DFT results

Calculations on the second transition state in the aqueous cleavage of the Hf-O bond of Hf(OSiH3)2(OH)-OSiH3 (a cluster model of a silicate of Hf) by HF with H3O⁺ (3 further explicit waters, etchant at 1 mol/L, its parts already together, a path on which the metal first binds the new group; at this point: H transfer) with B3LYP-D4/C-PCM yield a Hf–O(leaving group) distance of 2.170 Å and an imaginary-mode frequency νi (magnitude) of 486 cm⁻¹.

With ωB97X-D3(BJ), we obtain for the gas-phase reaction Hf(CH3O)3Cp + cyclo[NHSiH2NHSiH2] → Hf(NHSiH2NHSiH2OCH3)(CH3O)2Cp (second reactant: a molecular model of a silazane ring of two Si; surface modeled: silicon nitride) a length of the reacting Hf–O bond in the first reactant of 1.94 Å, a Mayer's bond order for the reacting hafnium-oxygen bond in the first-listed reactant of 1.02 and a q_Hirshfeld(Hf) in the first reactant of 0.73 e.

Calculations on the fourth intermediate in the aqueous cleavage of the Hf-O bond of Hf(OH)3-OHf(OH)3 (a cluster model of HfO2) by H3PO4 (2 further explicit waters, etchant at 1 mol/L, a path on which the metal first binds the new group; at this point: with the bond whole and a new group other than water on the metal) with B3LYP-D4/C-PCM yield a Hf–O(leaving group) distance of 2.093 Å.

With B3LYP-D4/C-PCM, we obtain for the second transition state in the aqueous cleavage of the Hf-O bond of Hf(OH)3-OY(OH)2(H2O) (a cluster model of doped or mixed HfO2) by HF2⁻ (3 further explicit waters, etchant at 1 mol/L, a path on which the metal first binds the new group; at this point: Hf-F forms) a Hf–O(leaving group) distance of 2.161 Å, an imaginary-mode frequency νi (magnitude) of 132 cm⁻¹, a d(Hf–F) of the forming bond of 2.714 Å and an angle of the bond being formed to the leaving-group bond of 71 deg.